DFT results

Mn4FeCo3 (space group Immm), (014) surface by r2SCAN meta-GGA => workfunction 3.75 eV
ZrFe4Si2(121) surface (space group Pnnm) by r2SCAN meta-GGA => workfunction 4.28 eV
ordered Hf0.5Ti0.5N(110) surface (space group P4/mmm) by r2SCAN meta-GGA => workfunction 2.29 eV
Cu6InGe (space group P-6m2), (11-20) surface by r²SCAN+rVV10 => workfunction 4.44 eV
Fe8Co2Ga(20-1) surface (space group C2/m) by r2SCAN meta-GGA => workfunction 4.59 eV
BaTaO3(100) surface (space group Pm-3m) by r2SCAN meta-GGA => workfunction 1.91 eV
MnNi2(116) surface (space group I41/amd) by r2SCAN meta-GGA => workfunction 4.57 eV
Ti8W7(211) surface (space group P42/mnm) by r2SCAN meta-GGA => workfunction 3.47 eV
gupeiite (Fe3Si), (331) slab by r2SCAN meta-GGA => workfunction 4.34 eV
CaEuAgSi3 (space group Fmmm), (111) surface by r2SCAN meta-GGA => workfunction 3.50 eV
HfCuGe2(103) surface (space group P4/nmm) by r2SCAN meta-GGA => workfunction 4.50 eV
L10 CuAu(110) surface (space group P4/mmm) by r2SCAN meta-GGA => workfunction 4.88 eV
SrAu2Al2 (space group I4/mmm), (001) surface by r2SCAN meta-GGA => workfunction 2.02 eV
Y2ZrN3 (space group P-3m1), (10-12) surface by r2SCAN meta-GGA => workfunction 1.74 eV
PrRu2Ge2(001) surface (space group I4/mmm) by r2SCAN meta-GGA => workfunction 2.34 eV
Ti6Ge2C(10-11) surface (space group P-3m1) by r2SCAN meta-GGA => workfunction 4.05 eV